First-principles data

DFT-PBEsol run on wurtzite AlN with 25% Sc on the cation sublattice, (0001) film, in-plane biaxial strain -3%, a single quasi-random Al36Sc12N48 configuration (remark: not checked against measurements) finished: a = 3.130 Å, c-axis lattice constant = 5.143 Å
r2SCAN+rVV10 run on rock salt Al0.83Sc0.17N with compensating vacancies on 4.17% of the cation sites and compensating vacancies on 4.17% of the N sites, zero external stress, random alloy modelled by one Al38Sc8N46 SQS finished: a = 4.136 Å
DFT-PBEsol run on anatase TiO2 with 4 Sn for Ti in 8 formula units, one quasi-random cell, stress-free, space group P2221, the ideal anatase cell's axes a ≤ b (remark: not checked against measurements) finished: lattice constant a = 3.868 Å, b-axis length = 3.868 Å, c lattice parameter = 10.094 Å, cell volume divided by the number of formula units = 37.76 Å³
DFT-r2SCAN run on wurtzite GaN with Ca on 16.7% of the cation sites and Hf on 16.7% of the cation sites, (0001) film at -2% biaxial strain, one quasi-random Ga32Ca8Hf8N48 cell (remark: not checked against measurements) finished: a = 3.288 Å, c-axis lattice constant = 5.404 Å